Calculated properties

[r2SCAN] InGaAl₂P₄ (space group I4̄, #82), V_P×, 32-atom cell, chemical potentials of the pure elements: formation energy E_f = 3.74 eV
[r2SCAN] Fe₃Sn, (101̄0)-oriented film, thickness ~9 Å, Ge replacing the outermost Sn atoms: average DOS within approximately ±0.2 eV of the Fermi level = 0.618 states/eV per atom, spin polarisation of the electronic states near the Fermi level = -38.86 %, highest spin magnetic moment among all atomic sites = 2.838 μB